r2SCAN+rVV10 predicts that Eu2(SO4)F2 (C2/c) (remark: the magnetic order is undecided) has a magnetization M of 1.6 Bohr magnetons per atom.
PBE predicts that Ba3V2S8 (R-3m) has a magnetization M of 0.0 Bohr magnetons per atom.